Calculated properties

MgZnS₂ in Pna2₁, orthorhombic, O-on-S substitution (site 2 of 2), 1/16 substitution; DFT (PBEsol); substitutional energy -1.32 eV
TiPt₂Se₃Te₃ in P3m1, trigonal, I-on-Te substitution (site 1 of 3), 1/12 substitution; PET-OMat-S (machine-learned potential) (remark: doubtful: it includes the strain energy of another functional's geometry); substitutional energy 0.40 eV
Cu3Au-type MnPt₃, Al-on-Mn substitution, 1/8 substitution; DFT-LDA; substitutional energy -1.95 eV
Sc₄AsSbBi₂ in P2/m, monoclinic, P-on-Bi substitution (site 1 of 2), 1/8 substitution; r2SCAN meta-GGA; substitutional energy -0.92 eV
D022 NbPd3 in I4/mmm, Hf substituting for Pd (site 1 of 2), 1 in 27; PET-OMat-S (machine-learned potential); substitutional energy 0.39 eV
CdHgZn₂Te₄ in R3m, rhombohedral, B-on-Zn substitution (site 2 of 2), 1/8 substitution; PET-OMat-S (machine-learned potential); substitutional energy 3.27 eV
PbClBr in Pnma, orthorhombic, In-on-Pb substitution, 1/8 substitution; r2SCAN+rVV10; substitutional energy 1.30 eV
NiCu₅Al₂ in Fddd, orthorhombic, Hg-on-Al substitution, 1/8 substitution; r2SCAN meta-GGA; substitutional energy 1.73 eV
MgCd7Se3Te5 in Cm, Sb substituting for Se (site 1 of 2), 1 in 6; GAM; substitutional energy 1.95 eV
MgCd₃Hg₂Te₆ in P1, triclinic, In-on-Hg substitution (site 1 of 2), 1/4 substitution; SevenNet-0 (machine-learned potential); substitutional energy -0.42 eV
TaCr2 in Fd-3m, Ag substituting for Ta, 1 in 8; HSE06 hybrid DFT; substitutional energy 2.19 eV
NaCl-type InTe, Ag-on-In substitution, 1/16 substitution; PBEsol+D3(BJ) (remark: doubtful: it includes the strain energy of another functional's geometry); substitutional energy 0.31 eV
In₂GaP₂As in I4̄m2, tetragonal, Mg-on-Ga substitution, 1/5 substitution; DFT (PBEsol); substitutional energy 0.23 eV
Co₆SiGe₂ in P6̄2m, hexagonal, Al-on-Ge substitution, 1/6 substitution; HSE06 hybrid DFT (remark: doubtful: it includes the strain energy of another functional's geometry); substitutional energy -2.46 eV
Cu₂CdSnTe₄ in I4̄2m, tetragonal, Ta-on-Cu substitution, 1/8 substitution; MACE-MPA-0+D3(BJ) (machine-learned potential); substitutional energy 2.10 eV
Ca2HfZrSb4 in P2/m, Se substituting for Sb (next to 3 Ca, 1 Hf and 2 Zr), 1 in 16; optB88-vdW (remark: doubtful: it includes the strain energy of another functional's geometry); substitutional energy -1.45 eV
Ag5Al7 in Pm, Pt substituting for Ag (site 4 of 5), 1 in 10; AM05 (remark: doubtful: it includes the strain energy of another functional's geometry); substitutional energy -1.89 eV
stannite Cu₂HgSnSe₄, Ru-on-Sn substitution, 1/5 substitution; PET-OMat-S (machine-learned potential); substitutional energy 1.73 eV
RhNiAl₂ in P4/mmm, tetragonal, Ge-on-Al substitution (site 1 of 2), 1/12 substitution; DFT (PBEsol); substitutional energy 1.23 eV
hexagonal WC in P-6m2, Cr substituting for W, 1 in 18; DFT-LDA (remark: doubtful: it includes the strain energy of another functional's geometry); substitutional energy 0.81 eV
A15 Ta₃Sn, W-on-Ta substitution, 1/24 substitution; PET-OMAD-S (machine-learned potential); substitutional energy 0.45 eV
Sb₂CrS₆ in P1̄, triclinic, P-on-S substitution (next to 1 Cr and 2 Sb), 1/24 substitution; PET-OMat-S (machine-learned potential) (remark: doubtful: it includes the strain energy of another functional's geometry); substitutional energy 1.26 eV
PdCu4In in F-43m, Sn substituting for In, 1 in 4; r2SCAN+SOC; substitutional energy 0.34 eV
Sc₄InGaN₆ in Pm, monoclinic, O-on-N substitution (next to 1 In and 5 Sc), 1/12 substitution; MACE-MPA-0 (machine-learned potential); substitutional energy -3.04 eV
NaBH₄ in P4₂/nmc, tetragonal, Al-on-B substitution, 1/8 substitution; MACE-MPA-0 (machine-learned potential); substitutional energy 1.68 eV
PbO₂ in Pnma, orthorhombic, Co-on-Pb substitution, 1/8 substitution; HSE06 hybrid DFT; substitutional energy 0.44 eV
Mn₃Pd₄In in I4/mmm, tetragonal, Ga-on-In substitution, 1/4 substitution; DFT (PBEsol); substitutional energy -0.34 eV
Zr₂Co₃Si₅ in C2/c, monoclinic, Al-on-Si substitution (site 1 of 3), 1/20 substitution; r2SCAN meta-GGA; substitutional energy 0.49 eV
15R-ZnS, Au-on-Zn substitution (site 4 of 5), 1/15 substitution; r2SCAN+rVV10; substitutional energy 3.13 eV
tetragonal PbTiO3 in P4mm, Lu substituting for Ti, 1 in 8; DFT (PBEsol); substitutional energy 1.50 eV
Ag₅Cu₃ in P4/mmm, tetragonal, Pb-on-Ag substitution (site 2 of 3), 1/20 substitution; DFT (PBEsol); substitutional energy 0.42 eV
Pt2Se3Te in P2/m, Br substituting for Te, 1 in 4; SevenNet-l3i5 (machine-learned potential) (remark: doubtful: it includes the strain energy of another functional's geometry); substitutional energy 0.22 eV